DFT results

## Sb2AsS2 (C2/m)
r²SCAN+rVV10 results
electron effective mass: 0.22 electron masses

## In2WO6 (Pnnm)
r2SCAN results
energy above hull: 84 meV/atom
cohesive energy: 5.29 eV/atom
density: 7.05 g/cm³
formation energy with spin-orbit coupling: -1.966 eV/atom

## SeF (P1)
r²SCAN+rVV10 shifted to the HSE06 gap results
refractive index at 589 nm (at 21° from c): 2.15
refractive index at 589 nm (at 29° from b): 2.20
refractive index at 589 nm (at 5° from a): 3.36

## Cu1 Ga1 Zn3 (Cmcm)
r2SCAN results
elastic constant (C11): 165 GPa
elastic constant (C12): 78.6 GPa
elastic constant (C13): 81.6 GPa
elastic constant (C22): 181 GPa
elastic constant (C23): 54.6 GPa
elastic constant (C33): 98.3 GPa